Simulation summary

DFT-HSE06 predicts that CaMg6Zn6 [P6/mmm] has a DOS near E_F (about ±0.4 eV) of 0.275 states/eV per atom. HSE12s gives intermetallic Nb3W3Mo2 [Immm, no. 71] a DOS near E_F (about ±0.4 eV) of 0.455 states/eV per atom. DFT-HSE06 predicts that the point defect Ni_Co (6-fold site) in Hf4Co7Ge6 (hafnium cobalt germanide) [Im-3m, no. 229] (14.3% Ni-doped) has a DOS near E_F (about ±0.4 eV) of 0.406 states/eV per atom. DFT-r2SCAN predicts that intermetallic MgCd7Ga [Fmm2, no. 42] has a DOS near E_F (about ±0.4 eV) of 0.331 states/eV per atom, a highest Γ-point phonon frequency of the simulation cell of 190.8 cm-1 and an energy of mixing ΔE_mix (reference states: MgCd8 and MgGa8, both in space group I4/mmm) of 10.81 meV/atom. DFT-PBEsol gives intermetallic Ca2Zn3Al [Cm, no. 8] a DOS near E_F (about ±0.4 eV) of 0.492 states/eV per atom. DFT-HSE06 predicts that GeSiC [I41md] has a DOS near E_F (about ±0.4 eV) of 0.073 states/eV per atom. DFT-PBEsol predicts that N substituting for O (next to 2 Ta) in NaBa3Ta2O9 [P-3m1] (1 in 18) has a DOS near E_F (about ±0.4 eV) of 0.460 states/eV per atom. r2SCAN+D3(BJ) gives the point defect Ba_i^0 in ordered Ba0.5Sr0.5Pt4B [P6/mmm, no. 191] (36-atom supercell) (remark: doubtful: a label or description may not fit the structure that was computed) a DOS near E_F (about ±0.4 eV) of 0.415 states/eV per atom.